First-principles data

Calculations on a neutral Nb vacancy in YNbAsO in P4/nmm (32-atom cell, from the pure elements) with DFT-HSE06 (remark: doubtful: it includes the strain energy of another functional's geometry) yield a defect formation energy of 1.2 eV.
With DFT-PBEsol, we obtain for a neutral magnesium vacancy (site 1 of 3) in Mg₉LaY₂ in C2/m, monoclinic (supercell size: 36 atoms, reference: pure elements) a defect formation energy of 1.4 eV.